DFT results

With r2SCAN ΔSCF on r2SCAN+rVV10 geometries, we obtain for a surface Ti atom (bonded to 5 N, and to C of the adsorbate; 0.1 Å below the adsorbate-free surface's top heavy atom) beside intact adsorbed (benzene)(1,3-cyclohexadiene)ruthenium on pristine TiN(100) (coverage = 0.86/nm2) (remark: its lab check passed, but had no case like this; partly dissociated, with a bond stretched by over 18%; its calibration, in a metal, may not carry over) a Ti 2p3/2 core-level binding energy (CLBE, Fermi-level reference, aligned to one measured peak) of 454.80 eV.
Calculations on Zr2Au2In (space group P4/mbm) (r2SCAN structure) with DFT (PBEsol) yield an average Fermi velocity of 4.19 ×10⁵ m/s.
With rev-vdW-DF2//r2SCAN+rVV10, we obtain for the reaction O-AlBr2* + H → O-AlBr* + HBr (ligand's removal by a hydrogen atom; following O-H* + AlBr3 → O-AlBr2* + HBr; the grafted Al is bonded to one O and one OH of the surface) on low-cristobalite SiO2(101) carrying 4.9 single (Q³) SiOH groups per 100 Å² (computational cell spanning 1.63 nm^2) (remark: not checked against measurements) an E_rxn (non-interacting reactants to non-interacting products) of 0.63 eV, a reaction energy ΔE from non-interacting reactants to adsorbed products, desorption not included of 0.30 eV and an energy required to desorb the gaseous product of 0.33 eV.
With DFT (r2SCAN), we obtain for interstitial Ta in FeSi-type RuSi (space group P213) (remark: the guest may have taken a host atom's site) a nearest-neighbor Ta-Ru distance (charge state +3) of 2.49 Å, a nearest-neighbor Ta-Ru distance (charge state +1) of 2.48 Å and a nearest-neighbor Ta-Si distance (charge state 0) of 2.47 Å.
Calculations on the reaction B(CH3)3(g) → B(CH3)2* + CH3* (dissociative adsorption) at two neighbouring atoms of a step's edge (bare Si and bare Si) on otherwise H-covered 4H-SiC(000-1) with bilayer steps (2.62 nm² cell) with r2SCAN+rVV10 (remark: a structure isn't fully relaxed; its electronic state is in doubt) yield a ZPE contribution to the saddle-point energy relative to the separated reactants of -0.05 eV, a ZPE(adsorbed state before reaction) − ZPE(separated reactants) of -0.02 eV and a zero-point energy correction to the reaction energy from the separated reactants to the product of 0.03 eV.
Calculations on TS2 for cleavage of the Si–O bond of the SiO2 model cluster Si(OSiH3)(OH)2-OSiH3 by HF in water (4 further explicit waters, etchant at 1 mol/L, associative path; at this point: H transfer) with B3LYP-D4/C-PCM yield a distance between the central Si and the leaving O of 1.656 Å and an imaginary frequency (absolute value) of 282 cm-1.
With HSE06-D3(BJ)//r2SCAN+rVV10, we obtain for the reaction OH* + CF3C2H4SH → C3H4F3S* + H2O on amorphous Al2O3 with 7.2×10¹⁴ OH/cm² (1.11 nm² periodic slab model) (remark: not checked against measurements; one patch of a glass that a learned potential made; the slab has a lower form) a reaction energy to the adsorbed products, relative to the separated reactants of -0.98 eV, a reaction energy to the fully separated products, referenced to the separated reactants of -0.12 eV and a gaseous product desorption energy of 0.85 eV.
With LDA on r2SCAN+rVV10 geometries, we obtain for a free-standing (10-10) film of 6 cation layers cut from wurtzite (P63mc) AlN (2×1 cell, with 1 NH3 taken up on each face per 31 Å² cell) (remark: not checked against measurements) a γ_surf (mean of both faces, relative to the crystal and free NH3 at 0 K) of 1.04 J/m², a 0 K formation energy E_form relative to wurtzite bulk (P63mc) and NH3(g) of 166.7 meV per cation and an energy of adsorption on the initially bare film, per NH3 (negative when energetically favoured) of -2.741 eV.
Calculations on a single adsorbed Cu atom on Cu(100) surface-alloyed with Sn to 25% of the top layer with r2SCAN+rVV10 (remark: not checked against measurements; the adatom is partly embedded, or the surface buckles under it; probably depends on the cell's size; the added element's arrangement is assumed) yield a surface exchange barrier of 0.432 eV.
Calculations on Ru(dmbd)(CO)3 adsorbed on Ru(10-15) (dmbd: 2,3-dimethylbutadiene) with rev-vdW-DF2 (remark: this method missed its lab check on binding energies) yield a free energy of adsorption with harmonic vibrational contributions at 200 °C and 10 Pa of -2.49 eV, a free energy of adsorption with harmonic vibrational contributions at 300 °C and 10 Pa of -2.14 eV and a free energy of adsorption with harmonic vibrational contributions at 400 °C and 10 Pa of -1.79 eV.
With r2SCAN+rVV10, we obtain for wurtzite-structure GaN with 16.7% of its cation sites occupied by Y (σ = 0, Ga40Y8N48 SQS (one configuration), homogeneous P reversal, wurtzite → h-BN-like → inverted wurtzite) (remark: this method missed its lab check; real films switch at far lower fields) an intrinsic coercive field for forward switching, from the steepest slope of the energy path of 30.8 MV/cm and a theoretical intrinsic coercivity from the steepest slope of the polarization-reversal path, backward of 30.8 MV/cm.
With PBEsol with spin–orbit coupling + Landauer transport, we obtain for silver at the Σ5 [001](210) symmetrical tilt grain boundary in fcc iridium (Ir-site substitution, solute areal density 6.05 nm⁻²) (remark: the same calculation in r2SCAN missed its lab check on pure metals' clean boundaries; may not be converged) a ΔγGB (specific resistance change from the clean GB) of 0.374 fΩ m², a resistance–area product (RA) of 0.871 fΩ m², a mean electron reflection probability of 63.0 % and a Landauer conductance per unit area of 0.7239 ×10¹⁵ S/m².
Calculations on a C atom (bonded to 3 H and O) of intact adsorbed SiMe3(OMe) on hydroxyl-covered monoclinic HfO2(-111) with OH densities of 2.3 nm⁻² (terminal) and 2.3 nm⁻² (bridging) (coverage = 0.76/nm2) with r2SCAN ΔSCF on r2SCAN+rVV10 geometries (remark: its lab check passed, but had no case like this; at best metastable, as a reacted form is lower) yield a C 1s BE (vs. E_vac of the adsorbate-free surface, one-point calibration to experiment) of 291.83 eV.
Calculations on one Ar atom in hydrogenated amorphous SiCN with 21 atomic percent hydrogen (simulated as Si46N32C26H28) (deepest energy well in a single cell, centered 2.35 Å from the closest atom of the undisturbed matrix, with a closest contact of 2.39 Å between Ar and H) with r2SCAN on r2SCAN+rVV10 geometries (remark: not checked against measurements; the glass is a bond-switching model) yield a binding energy of the dissolved species in the host (free gas as zero, negative if bound) of -0.01 eV.
Calculations on vanadium replacing Ga in monoclinic Ga1 In1 O4 Zn1 (space group P2/m, #10) (Ga and Zn ordered in rows, charge +1, spin 1/2, about Cs symmetry, nucleus: V with 5 O at 1.71 to 2.12 Å, part of the defect and with the most spin) with r2SCAN on HSE06 geometries yield a Voronoi atomic spin population ρ of 0.962 electrons.
Calculations on a single W adatom on Ta(110) with Co in a quarter of its top layer with RPBE (remark: not checked against measurements; the adatom is metastable, as it's lower once it enters or rearranges the surface; it may sink or react before it hops; the slab's magnetism may be an artefact; the added element's arrangement is assumed) yield a lowest-barrier direction's hop activation energy of 1.931 eV and a surface exchange barrier of 0.163 eV.
With rev-vdW-DF2//r2SCAN+rVV10, we obtain for the reaction Hf(NMe2)4 → Hf(NMe2)3* + NMe2* (Hf(NMe2)4 = tetrakis(dimethylamido)hafnium) at a full inhibitor layer of butyl(dimethylamino)dimethylsilane (bound by SiMe2(nBu)(NMe2) → SiC8H20N* + ½ H2; 2.0 per nm²) on pristine W(110) (1.48 nm² periodic slab model) (remark: not checked against measurements; a product has no bond to the surface, and might desorb) a reaction energy to the adsorbed products, relative to the separated reactants of 0.98 eV.
With rev-vdW-DF2//r2SCAN+rVV10, we obtain for the reaction N-H* + Hf(NMe2)4 → N-Hf(NMe2)3* + HNMe2 (Hf(NMe2)4 = tetrakis(dimethylamido)hafnium) at a full inhibitor layer of trichloro(propyl)silane (bound by Si(nPr)Cl3 + H* → SiC3H7Cl2* + HCl; 2.6 per nm²) on a-Si3N4 surface bearing 4.3 NH2 groups and 4.3 NH groups per nm² (1.16 nm² periodic slab model) (remark: not checked against measurements; its edge-sharing tetrahedra may be unusually reactive; one patch of a glass that a learned potential made; the separated products may be too high; the slab has a lower form) a reaction energy to the fully separated products, referenced to the separated reactants of 0.30 eV.
With PBEsol on r2SCAN geometries, we obtain for Pt on W's site at the stacking fault on (110) in tetragonal Si2 W1 (space group I4/mmm, #139) (R = 1/4[1-11]) (remark: not checked against measurements) a segregation energy at the site closest to the fault plane (negative = bound) of 0.329 eV and an E_seg at the most stable site near the fault, negative for binding of -0.328 eV.
Calculations on CH2NH2(ads) → CHNH2(ads) + H(ads) on NiAl(110) with mixed Al/Ni termination with optB88-vdW//rev-vdW-DF2 (remark: not checked against measurements) yield a ΔrE for separately adsorbed species of 0.26 eV.
With ωB97M-V/C-PCM//B3LYP-D4, we obtain for the aqueous cleavage of the Si-O bond of Si(OSi(OH)3)F2-OSi(OH)3 (a cluster model of SiO2) by H3PO4 (3 further explicit waters, etchant at 1 mol/L, associative path) (remark: this method missed its lab check; in ωB97M-V/SMD it lies below a neighboring minimum, so is no barrier from that side) a G(TS1) − G(separated reactants) for Si–O formation at 25 °C of 14.4 kJ/mol.
With PBEsol (partly with r2SCAN force constants) + T-matrix and Boltzmann transport, we obtain for P replacing Mg in rock-salt MgO ([defect] = 1×10²⁰ cm⁻³, q = +3, ignoring scattering from mobile carriers) (remark: the same calculation in r2SCAN missed its lab check on dopants that give free carriers; the defect's scattering is probably a little low) a ⟨τph-def⁻¹⟩ at 2 THz of 0.96 ns⁻¹, a ⟨τph-def⁻¹⟩ at 3 THz of 4.0 ns⁻¹, a ⟨τph-def⁻¹⟩ at 4 THz of 13 ns⁻¹, a ⟨τph-def⁻¹⟩ at 6 THz of 130 ns⁻¹, a ⟨τph-def⁻¹⟩ at 8 THz of 130 ns⁻¹ and a ⟨τph-def⁻¹⟩ at 12 THz of 210 ns⁻¹.
Calculations on the gas-phase reaction Zn(SiCl3)Cl → ZnCl + SiCl3 with CCSD(T)//PBE0-D3(BJ) yield a bond dissociation energy at 298 K (as an enthalpy) of 305.9 kJ/mol.
With PBE0-D3(BJ)//ωB97X-D3(BJ), we obtain for the gas-phase ion-pair formation e⁻ + AgO → Ag⁺ + O⁻ + e⁻ (remark: not checked against measurements) an Eth (thermochemical, 0 K) of 8.18 eV.